Ta2NbRu3 (space group P4/mmm, no. 123), -1% biaxial strain in the (001) plane by DFT-PBE → perpendicular strain ε_⊥ along the (001) normal 1.032 %